DFT results

Cd2Y (Fd-3m); PBEsol; lowest optical phonon frequency at Γ (imaginary shown as negative) 52.91 cm-1; EPC constant λ 0.562; electron mean free path λ (300 K) 3.090 nm
BeO (Pm-3n), under 10 GPa pressure; Tersoff (force field); lowest optical phonon frequency at Γ (imaginary shown as negative) -152.7 cm-1
Ti6Mn4CoPd (I4/mmm); PET-OMat-S (machine-learned potential); lowest optical phonon frequency at Γ (imaginary shown as negative) 90.45 cm-1
CsRbTe (F-43m); PBEsol; lowest optical phonon frequency at Γ (imaginary shown as negative) 62.04 cm-1; direction-averaged optical dielectric constant 3.589; directionally averaged long-wavelength refractive index 1.894; birefringence (ne − no) 0.000